1. rhombohedral ordered LaAl0.5Ga0.5O3 in R-3, rhombohedral: PET-OMat-S (machine-learned potential) (remark: doubtful: the cell is unstable against strain in DFT) second-order elastic constant C44 90.61 GPa, Poisson's ratio from the Hill-averaged bulk and shear moduli 0.265, longitudinal sound speed in the polycrystalline material 6.670 km s⁻¹, v_t (polycrystal) 3.774 km s⁻¹, θ_D from elastic constants 551.1 K
2. tetragonal BaYZn in P4/mmm, tetragonal: PET-MAD-S 1.6 (machine-learned potential) second-order elastic constant C44 18.34 GPa, Poisson's ratio from the Hill-averaged bulk and shear moduli 0.243, longitudinal sound speed in the polycrystalline material 3.324 km s⁻¹, v_t (polycrystal) 1.936 km s⁻¹, θ_D from elastic constants 199.4 K